{"formula": "Ga4PSb3", "sg": "Amm2", "xc": "PBEsol", "bulk modulus B [GPa]": 57}
{"formula": "intermetallic Nb2WMo2", "sg": "I4/mmm", "xc": "PBE", "bulk modulus B [GPa]": 231}
{"formula": "intermetallic PdNiAl3", "sg": "P3m1", "xc": "LDA", "bulk modulus B [GPa]": 149}
{"formula": "intermetallic Co2CuAl", "sg": "C2/c", "xc": "MACE-MPA-0 (machine-learned potential)", "bulk modulus B [GPa]": 157}